Calculated properties

When RbAcTiO4 (P21/m) is calculated with r2SCAN meta-GGA, the valence-band separation Ev1 − Ev2 is 0.00 eV. When VNiPd2 (I4/mmm) is calculated with r2SCAN meta-GGA, the principal EFG component Vzz at the V site is 0.11 ×10²¹ V/m², the electric field gradient asymmetry η at the vanadium nucleus is 0.25, the magnitude of e²qQ/h at the V site is 0.142 MHz, the highest V NQR frequency is 0.030 MHz, the principal EFG component Vzz at the Ni site is -5.93 ×10²¹ V/m² and the electric field gradient asymmetry η at the nickel nucleus is 0.21. We ran r2SCAN+rVV10 on monoclinic C10H11MnO3 (P21/m) and found that its electron mass parallel to the b-axis is 6.4 m₀, its effective electron mass at 10° to the [101] direction is 9.5 m₀ and its effective electron mass at 15° to the [10−1] direction is 12 m₀. When Na2GaAs2 (C2/m) is calculated with r2SCAN meta-GGA, the principal EFG component Vzz at the Ga site is -1.10 ×10²¹ V/m², the electric field gradient asymmetry η at the gallium nucleus is 0.01, the magnitude of e²qQ/h at the Ga site is 4.54 MHz and the highest Ga NQR frequency is 2.27 MHz. When Cu2ZrTe3 (C2/m) is calculated with r2SCAN+rVV10, the PDOS(EF) of copper 3d orbitals per eV per atom of Cu is 0.005, the PDOS(EF) of zirconium 4d orbitals per eV per atom of Zr is 0.089, the PDOS(EF) of tellurium 5s orbitals per eV per atom of Te is 0.001 and the PDOS(EF) of tellurium 5p orbitals per eV per atom of Te is 0.011. We ran r2SCAN meta-GGA on monoclinic HfTi4Mn (C2/m) and found that its mean Bader charge on hafnium atoms is 0.44 e, its mean Bader charge on titanium atoms is 0.46 e and its mean Bader charge on manganese atoms is -2.27 e. When Cs2AmBr6 (P-3m1) is calculated with r2SCAN+rVV10, the fully spin-polarised energy range at the top of the valence band is 0.49 eV and the E_CBM(opposite spin) − E_CBM is 2.54 eV. When tetragonal FeAlSi (I4mm) is calculated with r2SCAN meta-GGA, the N(EF) is 0.18 per eV per atom.